Formula	Theory	Remark	Lowest hopping diffusion barrier [eV]
one adsorbed S atom on an Rh(111) substrate	PBEsol	the same calculation in r2SCAN+rVV10 missed its lab check on barriers	0.505